DFT results

HSE predicts that an arsenic-on-nitrogen substitution next to a lithium-on-gallium substitution in hexagonal gallium nitride (most favourable atomic arrangement for each defect charge) (remark: not checked against measurements) has a relaxation volume (charge -1, Fermi level at the valence band top) of 13.8 Å³, a relaxation volume (charge -1, Fermi level at the conduction band bottom) of 7.7 Å³, a slope of the formation energy with tensile biaxial strain in the (001) plane (charge -1, Fermi level at the valence band top) of -345 meV/% and a slope of the formation energy with tensile strain under uniaxial stress along [100] (charge -1, Fermi level at the valence band top) of -117 meV/%. HSE gives Ge on Si's site next to Mg on Si's site in β-Si3N4 (space group P63/m) (charge -1, spin 1/2, about Cs symmetry, nucleus: N with 3 Si at 1.74 to 1.77 Å, 2.85 Å from the atom with the most spin, mean of 2 alike) a principal ¹⁴N hyperfine value (smallest in size) of 1.39 MHz, a principal ¹⁴N hyperfine value (middle in size) of 1.40 MHz, a principal ¹⁴N hyperfine value (largest in size) of 14.6 MHz and a core-polarization part of the isotropic ¹⁴N hyperfine coupling of -4.24 MHz. HSE06 on r²SCAN geometries predicts that an O atom (bonded to 2 In, 1 Ga and 1 Zn; 3.62 Å from the defect) at an O vacancy (charge +2; the missing O was bonded to 3 In and 1 Ga; nearest metals In at 2.0 Å, In at 2.2 Å, Ga at 2.4 Å, In at 2.8 Å and Zn at 3.6 Å) in reduced-density amorphous InGaZnO4 (ρ = 4.75 g cm⁻³) (remark: such values missed their lab check; a learned potential made the glass; includes a lasting rearrangement of the glass) has a quadrupole coupling C_Q of ¹⁷O of 3.07 MHz. HSE predicts that a Si dangling bond (backed by three C) with P in place of the Si near the interface of nitrided SiO2 on the polar faces of 4H-SiC (0.7 Å deep on the 4H-SiC side of interface 1, nitrided SiO2/Si-face 4H-SiC(0001)) (remark: one site in one model; one charge is only metastable; this method missed its lab check) has a transition level above valence band of 4H-SiC (+2/+1) of -0.12 eV. r²SCAN ΔSCF on r²SCAN+rVV10 geometries predicts that a C atom (in C3H7O2V; bonded to H, O and 2 C) of the adsorbed product of the step O-H* + O-VO(OiPr)2* → (O)2VO(OiPr)* + iPrOH (earlier: VO(OiPr)3 binds at O-H and loses OiPr as iPrOH) on SiO2 (amorphous, 4.1 surface OH per nm²) (surface coverage 0.69 nm⁻²) (remark: not checked against measurements; one small patch, and a learned potential made the glass; the surface is metastable, as it has a lower form; the product may have lower forms) has a core-level C 1s binding-energy shift (relative to C bonded to H, O and 2 C in gaseous VO(OiPr)3) of 0.56 eV, an initial-state part of the C 1s shift (relative to C bonded to H, O and 2 C in gaseous VO(OiPr)3) of 1.02 eV and a final-state (screening) part of the C 1s shift (relative to C bonded to H, O and 2 C in gaseous VO(OiPr)3) of -0.46 eV. PBEsol on r²SCAN geometries gives an osmium-on-titanium substitution in pentatitanium trisilicide (space group P6_3/mcm) (most stable of the symmetry-inequivalent sites, chemical-potential limits from the pure elements or the onset of spontaneous vacancies, other compounds neglected) (remark: not checked against measurements) a solution energy (Ti-rich, Os from bulk Os) of 0.21 eV and a solution energy (Si-rich, Os from bulk Os) of -1.13 eV. harmonic transition-state theory on optB88-vdW//rev-vdW-DF2 gives C2H6(ads) → C2H5(ads) + H(ads) on tetragonal MoSi2(110) (Mo/Si termination) (remark: the same calculation in rev-vdW-DF2 missed its lab check on barriers) a log10 of the forward rate constant in s⁻¹ (200 °C) of 2.8, a log10 of the forward rate constant in s⁻¹ (300 °C) of 4.4, a log10 of the forward rate constant in s⁻¹ (400 °C) of 5.6, a log10 of the backward rate constant in s⁻¹ (300 °C, per site at unit coverages) of 7.9 and a log10 of the reaction probability per collision from the gas (300 °C) of -7.0. HSE gives a rhodium-on-aluminum substitution in corundum (alumina) (charge +1, spin 1/2, about C1 symmetry, nucleus: O with 3 Al at 1.86 to 2.00 Å and 1 Rh at 1.95 Å, 1.95 Å from the atom with the most spin) an isotropic ¹⁷O hyperfine coupling a of -5.71 MHz, an axial ¹⁷O hyperfine coupling b (A∥ = a + 2b) of -9.17 MHz, a quadrupole coupling eQVzz/h of ¹⁷O of -5.01 MHz, a field-gradient asymmetry η of 0.49, a net spin on the atom (in its Voronoi cell) of 0.044 electrons and a net s spin on the atom (in its PAW sphere) of 0.001 electrons.